First-principles data

Pu2Hg3Bi3 in P-4m2 | DFT-r2SCAN | volume: 27.4 Å³/atom
Ba5P4 in Pnma | r2SCAN+rVV10 | binding energy of a hydrogen-like acceptor: 46.6 meV | orbital radius of a hydrogen-like acceptor: 7.1 Å | static permittivity that screens a point charge: 21.8
cadmium metaarsenate (CdAs2O6) in P-31m, (10-11) facet | the study of adsorption in HSE06 (starting from r2SCAN's structures) | adsorption energy of H2O by HSE06: -1.10 eV
La5Al2 (111) surface in C2/c | DFT-r2SCAN | work function: 2.67 eV